Simulation summary

r2SCAN+U predicts that Fe2Cr3O12 in P-1 has a first-neighbor distance r(Cr–O) of 1.55 Å and a first-neighbor distance r(Fe–O) of 1.87 Å.
r2SCAN+U predicts that Ba2TiMoO6 in I4/mmm has a first-neighbor distance r(Ti–O) of 1.97 Å, a first-neighbor distance r(Mo–O) of 2.02 Å and a first-neighbor distance r(Ba–O) of 2.84 Å.
r2SCAN+rVV10 gives C26H18N6O12 in P-1 a first-neighbor distance r(C–H) of 1.08 Å, a first-neighbor distance r(H–N) of 1.12 Å, a first-neighbor distance r(O–N) of 1.22 Å, a first-neighbor distance r(C–O) of 1.24 Å and a C–C nearest-neighbor distance of 1.35 Å.
r2SCAN+U gives Sr3Ca5Mn3Fe5O24 in P1 a first-neighbor distance r(Fe–O) of 1.87 Å, a first-neighbor distance r(Mn–O) of 1.88 Å, a first-neighbor distance r(Ca–O) of 2.35 Å and a first-neighbor distance r(Sr–O) of 2.45 Å.
r2SCAN predicts that FeNi5As in P4/mmm has a first-neighbor distance r(Ni–As) of 2.34 Å, a first-neighbor distance r(Fe–Ni) of 2.48 Å and a Ni–Ni nearest-neighbor distance of 2.48 Å.
r2SCAN+U gives defect antifluorite Li6CoO4 a first-neighbor distance r(Li–O) of 1.89 Å and a first-neighbor distance r(Co–O) of 1.99 Å.
r2SCAN gives Sr3CuIn3 in C2/m a first-neighbor distance r(Cu–In) of 2.73 Å, an In–In nearest-neighbor distance of 3.09 Å, a first-neighbor distance r(Sr–Cu) of 3.21 Å and a first-neighbor distance r(Sr–In) of 3.41 Å.
r2SCAN predicts that AgTaS3 in Pnma has a first-neighbor distance r(Ta–S) of 2.26 Å and a first-neighbor distance r(Ag–S) of 2.45 Å.